Task: estimate the MS-PBEl result for tetragonal Ga2Rh3Nb [P4/mmm].
Answer: ΔEf -0.7 eV/atom

Q: What does r2SCAN+SOC give for rhombohedral CdBe3Se2Te2 [R3m]?
A: The ΔEf is -0.6 eV/atom.